GGA-PBEsol run on cubic perovskite yttrium orthoaluminate finished: lattice parameter along the a axis = 3.677 Å, mass density = 5.476 g/cm3, mean NN distance = 1.991 Å; vs observed: YAlO3 (orthorhombic perovskite, Pnma): density = 5.35 g/cm³
GGA-PBEsol run on Ta5W5N12 (tantalum tungsten nitride) (P321) finished: formation energy per atom = -0.82 eV atom⁻¹
GFN1-xTB (tight binding) run on dhcp copper finished: elastic tensor component C44 = 13.04 GPa
GGA-PBEsol run on HfNbTi2O8 (hafnium niobium titanium oxide) (Pm) finished: maximum site-projected spin moment = 0.202 μB